Simulation summary

We ran SevenNet-0 (machine-learned potential) on BaSrIn2O5 (Cm) and found that its formation energy per atom is -2.1 eV atom⁻¹.

When MnCo3 (Pm-3m) is calculated with optB86b-vdW (remark: doubtful: it includes the strain energy of another functional's geometry), the formation energy per atom is 0.1 eV atom⁻¹.

We ran rev-vdW-DF2 on SnGeSSe (P21/m) and found that its formation energy per atom is -0.4 eV atom⁻¹.

When NbMoReS6 (Cm) is calculated with LDA (remark: doubtful: it includes the strain energy of another functional's geometry), the formation energy per atom is -1.1 eV atom⁻¹.

Experiment gives TiN (Fm-3m) a formation enthalpy of -336 kJ/mol (NaCl type, 298 K). We ran revPBE on delta-titanium nitride (remark: doubtful: it includes the strain energy of another functional's geometry) and found that its formation energy per atom is -1.5 eV atom⁻¹.

We ran AM05 on Y2Sc4AlInN8 (Fmmm) (remark: doubtful: it includes the strain energy of another functional's geometry) and found that its formation energy per atom is -1.7 eV atom⁻¹.

Experimentally, InSe (phase not stated) has a formation enthalpy of -28.2 kcal/mol (298 K, combustion calorimetry). We ran PBE+D3(BJ) on β-indium monoselenide and found that its formation energy per atom is -0.5 eV atom⁻¹.

When MgCd2ZnS4 (P3m1) is calculated with GGA-PBEsol, the formation energy per atom is -0.9 eV atom⁻¹.

We ran GGA-PBE on ordered Si2.5Ge1.5C (I-4m2) and found that its formation energy per atom is 0.3 eV atom⁻¹.

We ran PET-OMat-S (machine-learned potential) on InGaAlAs3 (P3m1) and found that its formation energy per atom is -0.3 eV atom⁻¹.

We ran PBE+D3(BJ) on SnGeSeS3 (P1) (remark: doubtful: it includes the strain energy of another functional's geometry) and found that its formation energy per atom is -0.4 eV atom⁻¹.

When NaTlGa2Te4 (I422) is calculated with WC, the formation energy per atom is -0.5 eV atom⁻¹.

When a sheet of Sn3SeS5 (R3) (1 layer) is calculated with PET-OMAD-S+D3(BJ) (machine-learned potential), the formation energy per atom is -0.4 eV atom⁻¹.

When V2CSi (R-3m) is calculated with PET-OMAD-S (machine-learned potential), the formation energy per atom is -0.6 eV atom⁻¹.

We ran rev-vdW-DF2 on an isolated sheet of 1T-PtSSe (1 layer) and found that its formation energy per atom is -0.3 eV atom⁻¹.

We ran MACE-MPA-0 (machine-learned potential) on Pt3PdBiSb7 (R3) and found that its formation energy per atom is -0.4 eV atom⁻¹.

We ran PET-OMat-S (machine-learned potential) on B12AsP (R3m) and found that its formation energy per atom is -0.2 eV atom⁻¹.

When Ti2SiGe (Pmma) is calculated with GGA-PBEsol, the formation energy per atom is -0.4 eV atom⁻¹.

When CdZnAsI (R3m) is calculated with PET-MAD-S 1.6 (machine-learned potential), the formation energy per atom is -0.4 eV atom⁻¹.

We ran GGA-PBEsol on Pd5PtGe3 (Amm2) and found that its formation energy per atom is -0.6 eV atom⁻¹.

When PtS2 (P-3m1) is measured, the formation enthalpy is -26.64 kcal/mol, or -0.3851 eV/atom (298 K). When PtS2 (Pa-3) is calculated with MACE-MPA-0 (machine-learned potential), the formation energy per atom is -0.1 eV atom⁻¹.

When a sheet of Bi2AsSbSe3Te3 is calculated with revPBE (remark: doubtful: it includes the strain energy of another functional's geometry), the formation energy per atom is -0.2 eV atom⁻¹.

We ran GGA-PBEsol on Cs3Sn2PbI9 (P-3m1) and found that its formation energy per atom is -1.1 eV atom⁻¹.

In experiments on MoC (P-6m2), the formation enthalpy is -8.4 kJ/mol, or -0.0435 eV/atom (simple hexagonal, 298 K). When γ-molybdenum monocarbide (P-6m2) is calculated with MACE-MPA-0 (machine-learned potential), the formation energy per atom is -0.1 eV atom⁻¹.